Pd-Sn compound PdSn₂ (#58) | GGA-PBEsol (remark: without LO-TO splitting) | maximum zone-center phonon frequency (no LO-TO splitting): 194 1/cm
AlSb (F-43m), +1.5% shear strain between [110] and [001] | r²SCAN | strain energy: 0.854 meV/atom | shear stress component: 0.619 GPa
strontium tin sulfide (Sr₆SnS₈) (#225), with the lattice vectors of Ca₆SnS₈ | PBEsol+D3 | computed energy band gap: 0.9 eV
In₂NP (#160) | GGA-PBEsol | atomic volume: 20 Å3/atom